crystal & case & functional & remark & infrared intensity I_⊥ (per cell, field perpendicular to the surface plane) [km/mol] \\
\hline
clean Si(001)-(2×1) surface & band of the symmetric stretch of H bonded to Ge and Si (one mode per cell) at the reacting site after the step Ge2H6(g) → Ge2H5* + H* (at neighbouring atoms of two dimers in one row (bare Si and bare Si)), in-plane cell area of 2.4 nm² & DFT (PBEsol) & not checked against measurements; the product may have lower forms & 0.1 \\
amorphous SiO2 surface carrying 4.1 × 10¹⁴ OH/cm² & band of the skeletal bend at Si bonded to C and three O (the lower in wavenumber of 2 such; 2 modes per cell) at the reacting site after the step O-H* + SiPh(OMe)3 → O-SiPh(OMe)2* + MeOH, in-plane cell area of 1.5 nm² & DFT (PBEsol) & not checked against measurements; one small patch, and a learned potential made the glass; the product may have lower forms; less sure, as it couples to atoms that were held & 22 \\